DFT results

tetragonal LaPdAl3 intermetallic in I4mm, tetragonal, V(La)[0] defect, lanthanum-rich environment by r2SCAN -> E_f 4.47 eV
cubic Hf6Pd7Al16 intermetallic in Fm-3m, cubic, V(Hf)[0] defect, hafnium-rich environment by r2SCAN -> E_f 3.33 eV
triclinic Ni8GeSi7 in P-1, triclinic, V(Ni)[0] defect, 2i, frac. coords. 0.03 0.33 0.37, μ_Ni at the Ni-rich limit by r2SCAN -> E_f 1.72 eV
rhombohedral Mg3TeO6 in R-3, rhombohedral, V(Te)[0] defect, under Te-rich growth conditions, 3a site at x = 0, y = 0, z = 0 by r2SCAN -> E_f 11.94 eV